{"formula": "gaseous Si(nPr)Cl⁺", "case": "doublet, cation of: chloro(propyl)silicon", "xc": "ωB97X-D3(BJ)", "Hirshfeld charge q(Si) [e]": 0.59, "Hirshfeld charge on the propyl ligand [e]": 0.35, "Hirshfeld charge q(Cl) [e]": 0.07, "Hirshfeld spin population on the Si atom": 0.63, "Hirshfeld spin population on the propyl ligand": 0.26, "Hirshfeld spin population on the Cl atom": 0.11}
{"formula": "gaseous SiCl2(PMe3)⁻", "case": "doublet, anion of: dichloro(trimethylphosphine)silicon", "xc": "ωB97X-D3(BJ)", "Hirshfeld charge q(Si) [e]": -0.16, "min. signed Hirshfeld charge on one Cl atom [e]": -0.52, "max. Hirshfeld charge on one Cl atom [e]": -0.40, "Hirshfeld charge on the trimethylphosphine ligand [e]": 0.08, "Hirshfeld spin population on the Si atom": 0.72, "lowest Hirshfeld spin population on a single Cl atom": 0.03}
{"formula": "gaseous Si(nPr)F3⁻", "case": "doublet, anion of: trifluoro(propyl)silane", "xc": "ωB97X-D3(BJ)", "remark": "the ion is at best metastable", "Hirshfeld charge q(Si) [e]": 0.16, "Hirshfeld charge on the propyl ligand [e]": -0.27, "min. signed Hirshfeld charge on one F atom [e]": -0.30, "max. Hirshfeld charge on one F atom [e]": -0.28, "Hirshfeld spin population on the Si atom": 0.70, "Hirshfeld spin population on the propyl ligand": 0.07}
{"formula": "gaseous SiMe3(CH2Ph)", "case": "name: (benzyl)trimethylsilane", "xc": "ωB97X-D3(BJ)", "Hirshfeld charge q(Si) [e]": 0.39, "Hirshfeld charge on each CH3 ligand [e]": -0.10, "Hirshfeld charge on the benzyl ligand [e]": -0.10}
{"formula": "gaseous SiF4(py)", "case": "name: tetrafluoro(pyridine)silicon", "xc": "ωB97X-D3(BJ)", "Hirshfeld charge q(Si) [e]": 0.55, "min. signed Hirshfeld charge on one F atom [e]": -0.24, "max. Hirshfeld charge on one F atom [e]": -0.21, "Hirshfeld charge on the pyridine ligand [e]": 0.30}
{"formula": "gaseous SiMe3(OAc)⁻", "case": "doublet, anion of: (acetato)trimethylsilane", "xc": "ωB97X-D3(BJ)", "remark": "the ion is at best metastable", "Hirshfeld charge q(Si) [e]": 0.37, "least positive Hirshfeld (stockholder) charge on one coordinated methyl group [e]": -0.25, "most positive sum of stockholder (Hirshfeld) atomic charges over one methyl ligand [e]": -0.19, "Hirshfeld charge on the acetato ligand [e]": -0.74, "Hirshfeld spin population on the Si atom": 0.03, "unpaired spin population on each methyl ligand from Hirshfeld analysis": 0}